crystal & space group & case & method & result & measured \\
\hline
SnHgS2 & Pm & - & rVV10 & density ρ 6.739 g/cm3; average nearest-neighbor distance 2.826 Å; cell parameter a 4.059 Å; unit cell dimension b 4.064 Å; lattice parameter c 5.728 Å; β angle of the conventional unit cell 90.00 deg & - \\
Sc$_2$InGaN$_4$ & Fmmm & - & GGA-PBE & density ρ 5.929 g/cm3; average nearest-neighbor distance 2.212 Å; cell parameter a 6.415 Å; unit cell dimension b 9.042 Å; lattice parameter c 12.77 Å & - \\
CaLi$_2$ & I4/mmm & - & GGA-PBEsol & density ρ 1.095 g/cm3; average nearest-neighbor distance 3.151 Å; cell parameter a 3.795 Å; lattice parameter c 11.36 Å; ⟨d⟩ from the Li site to its 13 NNs 3.423 Å & - \\
BC8 Si & - & - & GGA-PBEsol & density ρ 2.588 g/cm3; average nearest-neighbor distance 2.336 Å; cell parameter a 6.606 Å; shortest interatomic distance involving Si 2.336 Å & density 2.559 g/cm³ (Si-III (gamma), cubic, metastable, after pressure release), a = 6.64 Å (BC8, phase formed at high pressure) \\
Nb$_2$RuCo$_3$ & P6$_3$/mmc & - & r²SCAN & density ρ 9.511 g/cm3; average nearest-neighbor distance 2.506 Å; cell parameter a 4.763 Å; lattice parameter c 8.240 Å; ⟨d⟩ from the Ru site to its 6 NNs 2.501 Å & - \\
Ta$_2$WPtSi$_4$ & Pm & - & GGA-PBE & density ρ 11.67 g/cm3; average nearest-neighbor distance 2.503 Å; cell parameter a 4.746 Å; unit cell dimension b 4.182 Å; lattice parameter c 6.196 Å; β angle of the conventional unit cell 99.19 deg & - \\
TaVO4 & Cmmm & spins alternating (010) planes & GGA-PBE & density ρ 7.242 g/cm3; average nearest-neighbor distance 2.002 Å & - \\
InAlSb$_2$ & P3m1 & - & GGA-PBEsol & density ρ 5.023 g/cm3; average nearest-neighbor distance 2.710 Å; cell parameter a 4.470 Å; lattice parameter c 7.360 Å; ⟨d⟩ from the In site to its 4 NNs 2.792 Å & - \\
Ca$_2$OI$_2$ & Cmmm & - & GGA-PBE & density ρ 4.084 g/cm3; average nearest-neighbor distance 2.726 Å; cell parameter a 6.271 Å; unit cell dimension b 12.64 Å; lattice parameter c 3.590 Å; ⟨d⟩ from the Ca site to its 2 NNs 2.360 Å & - \\
gamma′-AlPt$_3$ & - & - & GGA-PBEsol & density ρ 17.51 g/cm3; average nearest-neighbor distance 2.738 Å; cell parameter a 3.872 Å; ⟨d⟩ from the Al site to its 12 NNs 2.738 Å & a = 3.876 Å (Cu3Au type); AlPt3 (phase not stated): density 17.453 g/cm³ (X-ray) \\
Mg5S3Se2 & Cm & - & GGA-PBEsol & density ρ 2.607 g/cm3; average nearest-neighbor distance 2.471 Å; cell parameter a 13.53 Å; unit cell dimension b 4.077 Å; lattice parameter c 9.983 Å; β angle of the conventional unit cell 119.6 deg & - \\
Ir$_2$Co$_3$Si$_{10}$ & R$\bar{3}$m & - & GGA-PBEsol & density ρ 6.879 g/cm3; average nearest-neighbor distance 2.322 Å; cell parameter a 3.808 Å; lattice parameter c 48.57 Å; ⟨d⟩ from the Ir site to its 8 NNs 2.452 Å & - \\
Pb2NbSnO6 & P4/mmm & - & GGA-PBE & density ρ 8.481 g/cm3; average nearest-neighbor distance 2.206 Å; cell parameter a 4.133 Å; lattice parameter c 8.276 Å; ⟨d⟩ from the Nb site to its 6 NNs 2.037 Å & - \\
Co$_3$Ag$_3$Sn$_2$ & R3m & - & LDA & density ρ 9.567 g/cm3; average nearest-neighbor distance 2.532 Å; cell parameter a 4.131 Å; lattice parameter c 26.00 Å; mean first-shell distance ⟨R⟩ for the Ag site 2.742 Å & - \\
MnSnNP & P3m1 & - & GGA-PBEsol & density ρ 5.647 g/cm3; average nearest-neighbor distance 2.038 Å; cell parameter a 3.324 Å; lattice parameter c 6.719 Å; ⟨d⟩ from the P site to its 3 NNs 2.195 Å & - \\
BaSrHfSnO$_6$ & F$\bar{4}$3m & - & GGA-PBE & density ρ 7.131 g/cm3; average nearest-neighbor distance 2.249 Å; cell parameter a 8.319 Å; ⟨d⟩ from the Sn site to its 6 NNs 2.075 Å & - \\